First-principles data

Calculations on a single Pd adatom on Rh(111) with DFT (PBEsol) yield a minimum adatom–Rh distance in the ground-state adsorption geometry of 2.56 Å, a height above the topmost atom of the clean surface at the most stable adsorption site of 2.04 Å, a net atomic charge from Bader analysis at the most stable site of -0.02 e, an adatom local spin magnetic moment, magnitude, by Hirshfeld analysis at the energetically most favourable site of 0.00 μ_B and a relative energy of the hcp site with respect to the fcc site of 0.037 eV.